Computed values

phosphorus triiodide (R-3) (ε_[1-100] = -0.5%, uniaxial) was studied in DFT (LDA) (remark: doubtful: the k-points may have missed a band edge, or a crossing of bands), where its calculated energy gap equals 1.81 eV.

Experiment gives HfSiO4 (amorphous) at ambient pressure a band gap of 6.0 eV. hafnium silicate (C2) (at 4 GPa) was studied in vdW-DF-cx, where its calculated energy gap equals 5.06 eV.

Within HSEsol, YGa2N3 (P-3m1) is found to have a calculated energy gap of 2.20 eV.

Sn₆CuNi₅ (P-3m1) was studied in DFT-PBE, where its calculated energy gap equals 0.00 eV.

Within HSE06@PBE, WIn₆O₁₂ (R-3) is found to have a calculated energy gap of 3.63 eV.

Within DFT (LDA), Al₃AgNi (P3m1) is found to have a calculated energy gap of 0.00 eV.

Within rev-vdW-DF2, PbGePBr (Pmn21) (+2% biaxial strain in the (010) plane) is found to have a calculated energy gap of 0.70 eV.

Al₃Ga₅Se₈ (P3m1) (biaxially strained by +2% in the (0001) plane) was studied in HSE06@PBE, where its calculated energy gap equals 1.56 eV.

BiInCu₃Ag (P-6m2) was studied in DFT-PBE, where its calculated energy gap equals 0.00 eV.

Within HSE06@PBE, ZnMgTe₂ (R3m) is found to have a calculated energy gap of 2.19 eV.

WTiGe (P-62m) (biaxially strained by +0.5% in the (11-20) plane) was studied in optB88-vdW, where its calculated energy gap equals 0.00 eV.

VTi₄C₂N₃ (R3m) was studied in DFT (LDA), where its calculated energy gap equals 0.00 eV.